Computed values

At the DFT-r2SCAN level, Cs2H2SSe in P-1, No. 2 (P-1 atomic arrangement with 100% mixed pairs) (remark: doubtful) shows a mh* (harmonic average over directions) of 1.175 m_e. At the rVV10 level, C4H8N10O8 in P-1 (+3% biaxial strain in the (001) plane) (remark: doubtful) shows a mh* (harmonic average over directions) of 5.239 m_e. At the rVV10 level, C5FeO5 in C2/c, No. 15 ((001) in-plane biaxial strain of +1%) (remark: doubtful) shows a mh* (harmonic average over directions) of 5.983 m_e. According to DFT-r2SCAN, NaCa2GaO4 in I-42m (remark: doubtful) has a mh* (harmonic average over directions) of 3.579 m_e. According to optB88-vdW, CsB3S5 in P1, No. 1 (remark: doubtful) has a mh* (harmonic average over directions) of 2.102 m_e. At the TASK level, Se2S in P1, No. 1 ((001) in-plane biaxial strain of -3.6%) shows a mh* (harmonic average over directions) of 1.424 m_e. At the SCAN+rVV10 level, Cs2PdF6 (cesium palladium fluoride) in Fm-3m, No. 225 shows a mh* (harmonic average over directions) of 4.315 m_e. At the BEEF-vdW level, InGaSSe in P63mc, No. 186 shows a mh* (harmonic average over directions) of 0.601 m_e. At the DFT (LDA) level, Hf2SnSSe5 in P3m1, No. 156 ((0001) in-plane biaxial strain of +2%) shows a mh* (harmonic average over directions) of 0.265 m_e. According to LAK, zinc aluminate spinel in Fd-3m, No. 227 ([110] axis strained uniaxially by -0.5%) (remark: doubtful) has a mh* (harmonic average over directions) of 0.957 m_e. At the r2SCAN+D3(BJ) level, HfSn4Se10 (hafnium tin selenide) in P-3m1, No. 164 ((0001) biaxial strain, ε∥ = +1%, ε⊥ = 0) shows a mh* (harmonic average over directions) of 0.832 m_e, a strain energy of 2.169 meV per atom and a mean biaxial stress (tension positive) of 1.367 GPa. According to DFT-PBEsol, PbZn4S3Se2 in R3m, No. 160 has a mh* (harmonic average over directions) of 0.452 m_e. At the DFT (LDA) level, C22H8NiO6S12 in P21/c, No. 14 (pressurized to 3 GPa) shows a mh* (harmonic average over directions) of 1.187 m_e. According to DFT-r2SCAN, K4AuCuAsP in Cm, No. 8 has a mh* (harmonic average over directions) of 1.745 m_e. At the DFT-r2SCAN level, KGaBr6 (potassium gallium bromide) in P1, No. 1 (remark: doubtful) shows a mh* (harmonic average over directions) of 3.577 m_e. According to mBJ, Ge4SSe3 in Pm, No. 6 ([010] axis strained uniaxially by +2%) (remark: doubtful) has a mh* (harmonic average over directions) of 1.389 m_e.